Calculated properties

Crystal	Space group	Case	Functional	E_form [eV]
Cd3ZnSe2Te2	Amm2	neutral antisite tellurium on the zinc sublattice, 32-atom simulation cell, with respect to the elemental phases	PBEsol	2.46